Calculated properties

DFT (r2SCAN) run on Cu6CsO8 [Immm, orthorhombic] (remark: the magnetic order is undecided) finished: largest atomic magnetic moment = 0.44 μB, saturation magnetisation μ_0M_s = 0.00 T, abs(P(EF)) = 0.00 %, energetic preference for ferromagnetism over the lowest-lying alternative ordering = 0.0 meV per magnetic atom
DFT (r2SCAN) run on BiAg2Ca5 [I4/mcm, tetragonal] finished: calculated density = 4.26 g cm⁻³, energy relative to competing phases = 25 meV per atom, cohesion energy = 2.80 eV/atom, Fermi-level density of states = 0.50 per eV per atom
HSE06+D3 run on Cd4OHBrCl4F2 [R-3m, rhombohedral] finished: V/N = 19.4 Å3/atom
r2SCAN+rVV10 run on YLiS2 [Pmmn, orthorhombic] finished: calculated Eg^dir = 2.53 eV
r2SCAN+rVV10 run on Nb2CsAsSe2 [P-6m2, hexagonal] finished: V/N = 22.2 Å3/atom
DFT (r2SCAN) run on Pt4YB [P6/mmm, hexagonal] finished: heat of formation = -0.84 eV/atom
DFT (r2SCAN) run on La7Pd3 [P63mc], interstitial H finished: binding energy Eb of one inserted H atom = 0.85 eV, relaxation volume Ω_rel of an interstitial hydrogen atom = 6.1 Å3, total magnetic moment of the cell with one extra H atom relative to the pristine cell = 0.00 μB
DFT (r2SCAN) run on Ti12PO4N12 [I-43m, cubic] finished: net magnetic moment μ = 0.00 μB per atom